Calculations on tetragonal P42/nmc HfO₂ with Pr substituting 6.25% of the cation sites and charge-compensating vacancies on 1.56% of the O sites (unstressed, disorder represented by a single Hf₃₀Pr₂O₆₃ quasirandom cell) with HSE06 hybrid DFT (remark: not checked against measurements; the tetragonal cell is distorted, and is tetragonal only on average) yield a shortest pseudocubic lattice parameter of 5.103 angstrom, a bpc (apc ≤ bpc ≤ cpc) of 5.117 angstrom and a largest of the three pseudocubic cell lengths of 5.220 angstrom.

Calculations on SiH3(NMe2) adsorbed on α-quartz SiO2(0001) with 9.7 geminal silanols per nm² (molecular adsorption, coverage 0.70 nm⁻²) with rev-vdW-DF2//r²SCAN+rVV10 (remark: the same calculation in r2SCAN+rVV10 missed its lab check) yield an energy of adsorption, negative when adsorption is favorable of -0.54 eV.

Calculations on an ordered monolayer of the sulfonic acid C18H38O3S (R-SO3H → RSO3* + H*, R = octadecyl, H* on a surface anion) on adsorbate-free α-Al₂O₃(0001) (2.56 molecules/nm², 1 per cell) with rev-vdW-DF2 (remark: not checked against measurements) yield a monolayer formation energy per molecule from the uncoated substrate and the vapor (negative values favorable) of -4.24 eV and a reaction energy per unit area relative to the uncoated surface and gas-phase molecules (negative = favorable) of -10.8 eV/nm².

Calculations on HfO₂ (monoclinic, P21/c) (in-plane lattice fixed to the polar phase's (011) plane at +3% biaxial strain, most stable orientation of this phase) with HSE06 on r²SCAN+rVV10 geometries (remark: not checked against measurements) yield a relative energy (polar Pca2_1 film = 0) of 4.9 meV per formula unit.

Calculations on the reaction cyclo[CH(SiCl₂)CHCHCHCH]* → cyclo[CH(SiCl)CHCHCHCH]* + Cl* on Si-terminated Mo₃Si(110) with RPBE//rev-vdW-DF2 (remark: not checked against measurements) yield a reaction energy with each species adsorbed separately of 0.33 eV.

With B3LYP-D4/C-PCM, we obtain for the aqueous cleavage of the Ge-Si bond of Ge(SiH3)3-SiH3 (a cluster model of SiGe) by F⁻ (3 further explicit waters, etchant at 1 mol/L, direct path with no adduct) (remark: this method missed its lab check; ωB97M-V's barriers for Ge and SiGe are far above those from measured etch rates) a ΔG at 25 °C from the lower to the upper of the two points defining the ωB97M-V barrier of 189.3 kJ mol⁻¹.

Calculations on AlN(10-10), with one NH2 on each top Al and one H on each top N, after replacing 1.1 NH2 per nm² by Cl (lateral cell area of 0.93 nm²) with r²SCAN+rVV10 yield a Q_Bader (mean, before modification) of surface Al that ends up bonded to 1 added Cl of 2.51 e, a mean atoms-in-molecules (AIM) Bader charge after the modification for surface Al having 1 added Cl in its coordination shell of 2.50 e, an average initial length of the Al–N back bonds left unbroken by the modification, for surface Al atoms that bond to 1 added Cl of 1.898 angstrom and a mean interatomic distance along intact Al–N back bonds in the modified surface, for surface Al binding 1 added Cl of 1.875 angstrom.

Calculations on the process TiH₄(g) + e⁻ → TiH₃⁺(g, rearranged) + H(g) + 2e⁻ with r²SCAN-D4//ωB97X-D3(BJ) (remark: not checked against measurements) yield a thermochemical reaction threshold ΔE(0 K) of 9.64 eV.

With r²SCAN + Boltzmann transport, we obtain for breithauptite (NiSb) (space group P63/mmc) (remark: this method missed its lab check) a λa at 295 K, electron mean free path from (ρλ)_a/ρph,a of 13.0 nm, an electron mean free path λ along c at 295 K, from the ρλ product and the phonon-limited resistivity of 10.6 nm, a current-weighted electron mean free path along the a axis at 295 K of 13.4 nm and a λe along c (current-weighted, T = 295 K) of 12.5 nm.

Calculations on a two-atom system of uncharged Na and Mg in free space (zero of energy at infinitely separated atoms, lowest electronic state obtained) with scalar-relativistic LDA (remark: not checked against measurements) yield a pair interaction energy at an interatomic distance of 0.1 Å of 9921.9 eV, a pair interaction energy at an interatomic distance of 0.125 Å of 6967.5 eV, a pair interaction energy at an interatomic distance of 0.15 Å of 5153.3 eV, a pair interaction energy at an interatomic distance of 0.2 Å of 3097.9 eV, a pair interaction energy at an interatomic distance of 0.25 Å of 1979.8 eV and a pair interaction energy at an interatomic distance of 0.3 Å of 1312.7 eV.

Calculations on O vacancy decorated with 2 F atoms near the amorphous SiO₂/amorphous InGaZnO₄ interface (d_int = 0.3 Å (in a-SiO₂, from interface #1)) with r2SCAN meta-GGA (remark: one site in one model; a nearby site is lower; a lower state of another sort isn't counted; not checked against measurements) yield a binding energy (positive if bound) relative to 2 separate atoms of interstitial F 3.8 Å into the amorphous SiO₂, Fermi level at mid-gap of amorphous InGaZnO₄ of 3.84 eV and an EB (bound if positive) relative to 2 separate interstitial F atoms at 3.8 Å in a-SiO₂, for EF = E_CBM(a-InGaZnO₄) of 3.84 eV.

With harmonic transition-state theory on optB88-vdW//rev-vdW-DF2, we obtain for loss of one H atom from adsorbed CH₄ to the surface, forming CH₃* and H*, on Si-terminated Mo₅Si₃(110) (remark: the same calculation in rev-vdW-DF2 missed its lab check on barriers) a base-10 logarithm of the forward reaction rate constant in s⁻¹ at 200 °C of -1.7, a base-10 logarithm of the forward reaction rate constant in s⁻¹ at 300 °C of 0.2, a base-10 logarithm of the forward reaction rate constant in s⁻¹ at 400 °C of 1.6, a base-10 logarithm of the per-site reverse rate constant in s⁻¹ at 300 °C and unit coverages of 1.0 and a log10 of the reaction probability per gas-surface collision at 300 °C of -10.6.

Calculations on the elementary step SiCl₃F* → SiCl₂F* + Cl* on the Ni-terminated (100) surface of δ-Ni₂Si (axes b < a < c) with rev-vdW-DF2 (remark: this method missed its lab check) yield an activation barrier relative to the adsorbed reactant of 0.34 eV and an Ea,app (from the gas-phase reactant) of -0.54 eV.

Calculations on COOH on the (101̄5) surface of ruthenium with rev-vdW-DF2 yield a minimum adsorbate–surface O–Ru distance of 2.09 angstrom, a minimum adsorbate–surface C–Ru distance of 2.03 angstrom, a maximum O-C bond length within the adsorbate of 1.34 angstrom and an O–H bond length in the adsorbate of 0.98 angstrom.

With harmonic transition-state theory on optB88-vdW//rev-vdW-DF2, we obtain for the reaction SiCl3* → SiCl2* + Cl* on Mo(110) (remark: the same calculation in rev-vdW-DF2 missed its lab check on barriers; the saddle is mainly another motion than the bond's breaking) a base-10 logarithm of the forward reaction rate constant in s⁻¹ at 200 °C of 12.0, a base-10 logarithm of the forward reaction rate constant in s⁻¹ at 300 °C of 12.1, a base-10 logarithm of the forward reaction rate constant in s⁻¹ at 400 °C of 12.1 and a base-10 logarithm of the per-site reverse rate constant in s⁻¹ at 300 °C and unit coverages of 4.6.

Calculations on a substitutional Mg impurity at the Sn site (Mg_Sn) in cassiterite (tin dioxide) (charge -1, spin 1/2, about Cs symmetry, nucleus: Sn with 6 O at 2.01 to 2.08 Å, 4.66 Å from the atom with the most spin) with r²SCAN on HSE06 geometries (remark: the isotropic part lacks core polarization) yield a Fermi contact term of the ¹¹⁹Sn hyperfine interaction of 30.1 MHz and an axial component b of the tin-119 hyperfine tensor (A∥ = A_iso + 2b) of 0.48 MHz.